Y₆SnP₂Se₃ (space group C2/m, no. 12)
functional: r2SCAN
volume: 25 Å³ per atom